Calculations on monoclinic La2Zr2GeO9 (space group C2/m, #12) with r2SCAN meta-GGA yield an a of 17.63 Å, a lattice parameter b of 6.149 Å, a c of 7.851 Å and a lattice angle β of the conventional cell of 111.0 deg.
Calculations on SrMgAg5 (space group I-4m2) with r2SCAN meta-GGA yield an a of 7.264 Å and a c of 5.486 Å.